| Formula | Space group | Case | Method | Remark | Enthalpy of formation [eV atom⁻¹] | expt. |
|---|---|---|---|---|---|---|
| GaAlSc4N6 | P4/mmm, tetragonal | SL with (m, n) = (1, 1) | SevenNet-0 (machine-learned potential) | - | -1.48 | - |
| WMoSe4 | P-6m2 | - | optB86b-vdW | doubtful: it includes the strain energy of another functional's geometry | -0.62 | - |
| MgSiS3 | - | two-dimensional (2D) nanosheet | PET-OMat-S (machine-learned potential) | doubtful: it includes the strain energy of another functional's geometry | -0.56 | - |
| Hf2C | P42/mnm, tetragonal | - | MACE-MPA-0 (machine-learned potential) | - | -0.67 | - |
| Ba2AgAuBi2 | P-6m2 | 1 + 1 superlattice | RPBE | - | -0.77 | - |
| FeW | Pm-3m | 1 + 1 superlattice | MS2 | - | 0.09 | - |
| Pb2Sn2Se2TeS | P4/mmm, tetragonal | SL with (m, n) = (1, 1) | SCAN | doubtful: it includes the strain energy of another functional's geometry | -0.40 | - |
| BiSn2Ni3Sb | Pm, monoclinic | SL with (m, n) = (2, 2) | r²SCAN | doubtful: it includes the strain energy of another functional's geometry | -0.11 | - |
| InAlGa2N2As2 | P3m1, trigonal | SL with (m, n) = (1, 1) | PET-OMat-S (machine-learned potential) | - | -0.04 | - |
| NiPtGe2 | Pmn21, orthorhombic | - | PBE | doubtful: it includes the strain energy of another functional's geometry | -0.30 | - |
| Ga2In2P2SbAs | P3m1, trigonal | SL with (m, n) = (1, 1) | PET-MAD-S 1.6 (machine-learned potential) | - | -0.29 | - |
| TiHfSi2 | P21/m, monoclinic | - | LAK | doubtful: it includes the strain energy of another functional's geometry | -0.72 | - |
| BiSbSe3 | - | two-dimensional (2D) nanosheet | r2SCAN+rVV10 | doubtful: it includes the strain energy of another functional's geometry | -0.30 | - |
| GeSb2S4 | - | sheet | MS2 | doubtful: it includes the strain energy of another functional's geometry | -0.19 | - |
| Sn2TeSSe2 | P2/m, monoclinic | SL with (m, n) = (2, 2) | PBE+D3(BJ) | - | -0.31 | - |
| AgNaO | Pmmm, orthorhombic | SL with (m, n) = (1, 1) | PBEsol | - | -0.73 | - |
| SnRbCsCl6 | F-43m, cubic | SL with (m, n) = (1, 1) | PET-OMat-S (machine-learned potential) | - | -1.70 | - |
| Hf2Mo2CN3 | P3m1 | - | PBE | - | -0.64 | - |
| Al2YLaO6 | R-3, rhombohedral | SL with (m, n) = (2, 2) | BLYP | - | -3.48 | - |
| hexagonal Co3N | - | - | MACE-MPA-0 (machine-learned potential) | - | 0.04 | - |
| Sn2Ge2SSeTe2 | Pm, monoclinic | SL with (m, n) = (2, 2) | rev-vdW-DF2 | - | -0.26 | - |
| NiCoAsP | P-3m1, trigonal | SL with (m, n) = (4, 4) | PBEsol | doubtful: it includes the strain energy of another functional's geometry | -0.41 | - |
| Ge4S2TeSe | Pm | 3 + 3 superlattice | PET-MAD-S 1.6 (machine-learned potential) | doubtful: it relaxed to a cell whose proportions differ from the given one's by over 8% | -0.13 | - |
| Mg3Zn3SSe5 | Cm | 1 + 1 superlattice | PET-MAD-S 1.6 (machine-learned potential) | - | -1.17 | - |
| wurtzite GaSb | P63mc, hexagonal | - | AM05 | doubtful: it includes the strain energy of another functional's geometry | -0.14 | GaSb (zincblende, F-43m): formation enthalpy -43.9 kJ/mol (300 K) |
| Y2AlGaN4 | P3m1 | 2 + 2 superlattice | PBEsol | - | -1.09 | - |
| InAlSbAs | Pmm2 | - | LDA | doubtful: it includes the strain energy of another functional's geometry | -0.17 | - |
| MoWB4 | P-3m1 | 4 + 4 superlattice | PBEsol | - | -0.43 | - |
| Cu2RbCsS4 | C2/m, monoclinic | SL with (m, n) = (2, 2) | r²SCAN | - | -0.70 | - |
| SrSeS | Cmmm | 1 + 1 superlattice | PBEsol | - | -1.28 | - |
| Sn4CuAu3 | P2/m, monoclinic | - | r²SCAN | - | -0.10 | - |
| Sn2SiGe | P2/c, monoclinic | SL with (m, n) = (2, 2) | PET-OMAD-S (machine-learned potential) | - | 0.16 | - |